Calculated properties

Ba$_8$Pd$_3$Cu [R$\bar{3}$m], neutral Ba-site vacancy (VBa) (next to 3 Pd), 24-atom cell, chemical potentials of the pure elements | hybrid DFT (HSE06) (remark: doubtful: it includes the strain energy of another functional's geometry) | E$_{form}$ 1.96 eV
Li4Sr3Ge2N6 [C2/m], neutral N vacancy (4-fold site), 45-atom cell, from the pure elements | DFT (PBEsol) | E$_{form}$ 2.86 eV